Relaxed structures from a DFT study of the etch step (*Si)SiBr3 + Cl2(g) → *SiCl + SiBr3Cl(g) (Cl2 breaking the last Si-Si back bond; once the site has reacted with 2 Br2) on Si(100)-(2×1), with one Br on each dimer atom

They can include metastable forms, forms that only their symmetry keeps from distorting, and reference structures, such as a clean host or a free molecule. Many lattices were held, and may come from another functional. Learned potentials proposed many of the starting structures, and made any amorphous part.

A slab (12 Br, 2 Cl, 16 H and 56 Si atoms), relaxed in r2SCAN+rVV10 with the first 32 atoms held:
86
Lattice="10.8715 0 0 0 10.8715 0 0 0 30" pbc="T T F"
H 0.81 0.81 6
H 6.24 0.8 6
H 1.91 1.91 6
H 7.35 1.91 6
H 3.52 3.52 6
H 8.96 3.52 6
H 4.63 4.63 6
H 10.07 4.63 6
H 0.8 6.24 6
H 6.24 6.24 6
H 1.91 7.35 6
H 7.35 7.35 6
H 3.52 8.96 6
H 8.96 8.96 6
H 4.63 10.07 6
H 10.07 10.07 6
Si 0 0 6.93
Si 5.44 0 6.93
Si 2.72 2.72 6.93
Si 8.15 2.72 6.93
Si 0 5.44 6.93
Si 5.44 5.44 6.93
Si 2.72 8.15 6.93
Si 8.15 8.15 6.93
Si 4.08 1.36 8.29
Si 9.51 1.36 8.29
Si 1.36 4.08 8.29
Si 6.79 4.08 8.29
Si 4.08 6.79 8.29
Si 9.51 6.79 8.29
Si 1.36 9.51 8.29
Si 6.79 9.51 8.29
Si 8.131 0.005 9.634
Si 2.703 0.053 9.629
Si 10.867 2.75 9.639
Si 2.692 5.444 9.647
Si 0.029 8.091 9.649
Si 5.431 8.164 9.631
Si 5.439 2.7 9.657
Si 8.18 5.405 9.68
Si 9.488 9.455 10.893
Si 4.112 9.606 10.94
Si 1.341 1.415 10.992
Si 4.007 4.033 10.957
Si 6.748 6.758 10.97
Si 6.815 1.371 11.054
Si 9.604 4.096 11.099
Si 1.359 6.738 11.104
Si 2.742 8.272 12.236
Si 10.805 10.857 12.186
Si 5.346 5.367 12.287
Si 8.164 8.087 12.262
Si 5.452 0.008 12.43
Si 8.237 2.703 12.403
Si 2.664 2.781 12.424
Si 0.084 5.357 12.653
Si 6.841 4.128 13.622
Si 4.174 6.992 13.553
Si 1.296 9.569 13.56
Si 9.516 1.205 13.714
Si 4.003 1.379 13.715
Si 6.877 9.454 13.674
Si 9.482 6.823 13.789
Si 1.39 3.901 14.153
Si 2.245 0.357 14.89
Si 5.42 2.822 14.903
Si 7.616 5.949 14.924
Si 5.968 7.692 14.874
Si 10.423 8.679 14.867
Si 8.644 10.258 14.941
Si 0.425 1.916 15.014
Br 2.439 6.944 15.062
Br 4.613 4.684 15.909
Si 2.018 4.582 16.503
Br 6.378 1.767 16.559
Br 10.694 4.971 16.728
Br 2.982 10.347 16.779
Br 10.326 1.641 17.013
Br 5.311 7.954 16.966
Br 0.121 8.359 16.987
Br 7.683 5.398 17.101
Br 8.063 10 17.09
Br 2.575 2.659 17.532
Br 2.636 5.927 18.265
Cl 8.26 7.297 19.533
Cl 8.577 8.349 21.208

A slab (12 Br, 2 Cl, 16 H and 56 Si atoms), relaxed in r2SCAN+rVV10 with the first 32 atoms held:
86
Lattice="10.8715 0 0 0 10.8715 0 0 0 30" pbc="T T F"
H 0.81 0.81 6
H 6.24 0.8 6
H 1.91 1.91 6
H 7.35 1.91 6
H 3.52 3.52 6
H 8.96 3.52 6
H 4.63 4.63 6
H 10.07 4.63 6
H 0.8 6.24 6
H 6.24 6.24 6
H 1.91 7.35 6
H 7.35 7.35 6
H 3.52 8.96 6
H 8.96 8.96 6
H 4.63 10.07 6
H 10.07 10.07 6
Si 0 0 6.93
Si 5.44 0 6.93
Si 2.72 2.72 6.93
Si 8.15 2.72 6.93
Si 0 5.44 6.93
Si 5.44 5.44 6.93
Si 2.72 8.15 6.93
Si 8.15 8.15 6.93
Si 4.08 1.36 8.29
Si 9.51 1.36 8.29
Si 1.36 4.08 8.29
Si 6.79 4.08 8.29
Si 4.08 6.79 8.29
Si 9.51 6.79 8.29
Si 1.36 9.51 8.29
Si 6.79 9.51 8.29
Si 5.475 2.676 9.638
Si 10.869 2.727 9.643
Si 2.696 5.457 9.638
Si 5.424 8.16 9.646
Si 10.866 8.154 9.636
Si 8.121 0.027 9.654
Si 8.157 5.415 9.653
Si 2.743 10.864 9.651
Si 4.086 4.056 10.884
Si 9.491 9.523 10.946
Si 1.381 1.376 10.968
Si 9.483 4.027 11.042
Si 1.344 6.816 11.034
Si 6.778 6.785 10.971
Si 6.791 1.353 11.111
Si 4.129 9.546 11.053
Si 10.859 0.022 12.261
Si 2.842 2.695 12.288
Si 5.445 5.32 12.264
Si 8.115 8.179 12.285
Si 10.806 5.454 12.368
Si 2.703 8.224 12.378
Si 5.441 0 12.54
Si 8.148 2.714 12.511
Si 1.344 3.986 13.51
Si 4.173 6.807 13.515
Si 9.42 6.83 13.683
Si 1.328 9.614 13.693
Si 9.564 1.272 13.794
Si 6.702 4.069 13.833
Si 4.096 1.438 13.887
Si 6.874 9.469 13.859
Si 0.516 2.278 14.913
Br 2.648 5.508 14.893
Si 7.634 5.938 14.946
Si 5.891 7.596 14.931
Si 10.495 8.531 14.859
Si 2.181 0.543 14.972
Si 8.816 10.238 15.051
Si 5.697 2.49 15.367
Cl 7.732 2.535 16.14
Br 5.529 0.258 16.284
Cl 0.172 3.063 16.781
Br 0.386 7.727 16.794
Br 4.605 3.59 16.975
Br 5.012 7.792 16.967
Br 2.201 0.031 17.135
Br 8.16 5.76 17.095
Br 8.784 10.409 17.269
Br 2.662 5.956 19.134
Br 10.274 4.762 20.017
Br 2.214 2.541 20.082
Si 1.546 4.591 20.451
Br 1.918 5.139 22.54
